Calculated properties

DD-PBE0 on HSE06 geometries gives a Cr substitutional on Si (Cr_Si) in alpha-quartz silicon(IV) oxide (charge +1, spin 1/2, about C2 symmetry, nucleus: O with 1 Cr at 1.68 Å and 1 Si at 1.69 Å, 1.68 Å from the atom with the most spin, mean of 2 alike) an isotropic ¹⁷O HFCC of 2.69 MHz, a ¹⁷O dipolar hyperfine coupling T (A∥ = a_iso + 2T) of -11.2 MHz, a ¹⁷O CQ of -4.33 MHz and a N↑ − N↓ in the atom's Voronoi cell of -0.014 electrons.
DD-PBE0 on HSE06 geometries predicts that a N–N defect pair (N_O–N_O) in monoclinic hafnium(IV) oxide (charge +3, spin 1/2, on the O site with 3 Hf at a mean 2.08 Å and the O site with 3 Hf at a mean 2.08 Å, about C1 symmetry, nucleus: O with 4 Hf at 2.03 to 2.32 Å, 3.59 Å from the atom with the most spin) has an isotropic ¹⁷O HFCC of -3.20 MHz, a ¹⁷O dipolar hyperfine coupling T (A∥ = a_iso + 2T) of -1.65 MHz, a ¹⁷O CQ of 0.93 MHz and a N↑ − N↓ in the atom's Voronoi cell of 0.011 electrons.